Calculated properties

zinc-blende AlP, F_{P} center; DD-RSH-CAM; nearest-neighbor F-Al distance (charge state +2): 1.91 angstrom; distance of the F atom from the lattice site, charge +2: 0.81 angstrom; nearest-neighbor F-Al distance (charge state 0): 1.85 angstrom; distance of the F atom from the lattice site, charge 0: 1.22 angstrom
normal spinel MgAl2O4, F_{i} center; DD-RSH-CAM (remark: the guest may have taken a host atom's site; this charge state isn't settled); nearest-neighbor F-Al distance (charge state +3): 1.88 angstrom; nearest-neighbor F-Al distance (charge state +2): 1.96 angstrom
α-Al2O3 [R-3c], F on O's site; r²SCAN; nearest-neighbor F-Al distance (charge state -1): 1.75 angstrom; distance of the F atom from the lattice site, charge -1: 1.18 angstrom
YAl3N4 [Cm], F_{i} center, alloy with an ordered atomic arrangement; HSE06 (remark: the guest may have taken a host atom's site); nearest-neighbor F-Al distance (charge state +2): 1.95 angstrom; nearest-neighbor F-Al distance (charge state +1): 1.95 angstrom